DFT results

crystal  symmetry  method  remark  result
Au3FrRb2Sb2  R-3m, #166  r²SCAN+rVV10  -  mh* (ab plane) 0.67 m_e; effective mass of holes in the c direction 0.34 m_e
CaNi2Pd  R-3m, #166  r²SCAN  -  Ni 3d electron count per atom (filled states) 8.9; occupied Ni 3d band center relative to the Fermi level -1.67 eV; Pd 4d electron count per atom (filled states) 9.5; occupied Pd 4d band center relative to the Fermi level -3.19 eV
Ir3Sc5Y2  Cmc21, #36  r²SCAN  -  Y 4d electron count per atom (filled states) 2.2; occupied Y 4d band center relative to the Fermi level -1.97 eV; Sc 3d electron count per atom (filled states) 1.8; occupied Sc 3d band center relative to the Fermi level -1.90 eV; Ir 5d electron count per atom (filled states) 8.1; occupied Ir 5d band center relative to the Fermi level -2.81 eV
BaLi2Se4Ti  I-42m, #121  r²SCAN+rVV10  -  Ti–Se nearest-neighbor distance 2.39 angstrom; Li–Se nearest-neighbor distance 2.64 angstrom; Ba–Se nearest-neighbor distance 3.31 angstrom
Ba3Se7Zr2  I4/mmm, #139  r²SCAN+rVV10 shifted to the HSE06 gap  -  real part of the refractive index at 589 nm with the electric field perpendicular to c 3.46; refractive index at 589 nm for light polarized along c 3.59
SSeSr2  P4/nmm, #129  r²SCAN+rVV10  -  conduction-band effective mass 0.41 m_e
AgBaIn2Ir  P4/mmm, #123  r²SCAN  -  imaginary part of the interband dielectric function at 3 eV 17; imaginary part of the interband dielectric function at 5 eV 6.0
C9H12O5  P-1  r²SCAN+rVV10 shifted to the HSE06 gap  -  refractive index n (λ → ∞) 1.61; optical permittivity ε_opt 2.59; index of refraction at 589 nm 1.62; birefringence in the long-wavelength limit 0.101; double refraction for 589 nm light 0.106; Abbe number Vd 67
CaNi4Si2  P42/mnm, #136  r²SCAN  -  intraband plasma frequency 3.59 eV; root-mean-square Fermi velocity 3.62 ×10⁵ m/s; resistivity–mean free path product (ρλ) 15.4 ×10⁻¹⁶ Ω m²; lowest Drude plasma frequency 2.58 eV; max. plasma freq. 5.04 eV; product of bulk resistivity and mean free path (ρ0λ) along the optimal axis 8.47 ×10⁻¹⁶ Ω m²
InLaY14  Amm2, #38  r²SCAN  -  ⟨V_Bader⟩(La) 36.6 Å^3; ⟨V_Bader⟩(Y) 31.6 Å^3; ⟨V_Bader⟩(In) 45.6 Å^3
PdRhW  Cmcm, #63  r²SCAN  -  calculated band gap with SOC 0.00 eV
DyHo2Rb3S6  C2/m, #12  r²SCAN+rVV10  -  average volume per atom 26.6 Å³/atom
BaO6  C2/c, #15  r²SCAN  -  ⟨V_Bader⟩(Ba) 23.5 Å^3; ⟨V_Bader⟩(O) 15.6 Å^3
Zr3SbN  Cmcm  r²SCAN  -  ⟨V_Bader⟩(Zr) 16.1 Å^3; ⟨V_Bader⟩(Sb) 29.8 Å^3; ⟨V_Bader⟩(N) 13.1 Å^3
RbAcAu2Sb2  P-3m1  r²SCAN+rVV10  -  Rb 4p electron count per atom (filled states) 6.0; occupied Rb 4p band center relative to the Fermi level -12.12 eV; Ac 6d electron count per atom (filled states) 2.1; Ac 5f electron count per atom (filled states) 0.5; occupied Ac 5f band center relative to the Fermi level -3.33 eV; Au 5d electron count per atom (filled states) 9.6
Ru3Si2V2  R3m, #160  r²SCAN  -  volume-normalized absorption cross section of a small nanosphere in water (400–700 nm) 6.5 μm²/μm³; volume-normalized absorption cross section of a small nanosphere in water (700–1350 nm) 1.2 μm²/μm³
AgBaCu5P2  P4/mmm, #123  r²SCAN  -  ρ × λ (worst axis) 27.0 ×10⁻¹⁶ Ω m²
SmDyBr3  C2/m  r²SCAN+rVV10  -  average volume per atom 30.0 Å³/atom
S4Tl2TmY  P2/m, #10  r²SCAN+rVV10  -  Tm–S nearest-neighbor distance 2.71 angstrom; Y–S nearest-neighbor distance 2.74 angstrom; Tl–S nearest-neighbor distance 3.19 angstrom
CaYZn3  Cmcm, #63  r²SCAN  -  Zn–Zn nearest-neighbor distance 2.51 angstrom; Ca–Zn nearest-neighbor distance 3.09 angstrom; Y–Zn nearest-neighbor distance 3.11 angstrom
Mg2TiRh4Sn  P4/mmm  r²SCAN  -  E_f -0.75 eV atom⁻¹
MnFeF4  P21/c  r²SCAN+U  -  average volume per atom 12.7 Å³/atom
O4RhTa  I41md, #109  r²SCAN  -  mh* (ab plane) 1.7 m_e; effective mass of holes in the c direction 1.5 m_e
Sc4BiSb2Te  P2/m  r²SCAN+rVV10  -  colour parameter L* 70; CIELAB red-green coordinate a* -1; b* coordinate in CIELAB colour space -1; chroma C* 1
SmYbSe3  Cmcm  r²SCAN+rVV10  4f moments left out  logarithmic volume derivative of the magnetic moment -0.47; inverse volume compressibility 66.9 GPa
C6H2N3O7Tl  P21/c  r²SCAN+rVV10 shifted to the HSE06 gap  -  index of refraction at 589 nm along a principal axis tilted 13° from a 1.78; n(589 nm) at 10° from c 2.43; b-axis refractive index at 589 nm 2.49
CGeTi2  R-3m, #166  r²SCAN  -  ⟨V_Bader⟩(Ti) 9.3 Å^3; ⟨V_Bader⟩(Ge) 21.9 Å^3; ⟨V_Bader⟩(C) 13.1 Å^3
CuInPd14  Amm2, #38  r²SCAN  -  E_f -0.12 eV atom⁻¹
Ag2AlCuO4  P2/m, #10  r²SCAN shifted to the HSE06 gap  -  n (λ = 589 nm, E nearly ⊥ ab) 3.31; b-axis refractive index at 589 nm 3.82; index of refraction at 589 nm along a principal axis tilted 6° from a 4.41
Ac2SnI2  R-3m  r²SCAN+rVV10  -  electron eff. mass (ab plane) 0.28 m_e; electron effective mass along c 6.7 m_e
Sc9MgIn2  P4/mmm  r²SCAN  metallic, and in good metals electrons carry most of the heat  bulk-to-shear modulus ratio 1.53; longitudinal elastic wave velocity (vl) 5.42 km/s; transverse speed of sound 3.20 km/s; average sound velocity 3.55 km/s; T_Debye 368 K; minimum lattice thermal conductivity 0.80 W/(m K)
NiPd6Sb2  R-3m, #166  r²SCAN  -  absolute local spin moment on Ni including SOC 0.00 Bohr magnetons